triclinic C₅H₁₂Cl₂N₄OZn (#2), pressurized to 1.5 GPa by optB88-vdW+U (remark: doubtful) → electron effective mass m* 3.05 m0
rhombohedral HfSn₃S₇Se (#160) by DFT (PBEsol) → electron effective mass m* 0.41 m0
SrZn5Te6 (C2/m) by hybrid DFT (HSE06) → electron effective mass m* 0.42 m0
zinc-blende BeS (F-43m), -2% biaxial strain in the (001) plane by LDA (VWN) → electron effective mass m* 0.36 m0